Nb5Ge2Sb (space group Fmmm) was studied in HSE, where its density of states within about 0.4 eV of the Fermi energy equals 0.442 states/eV per atom.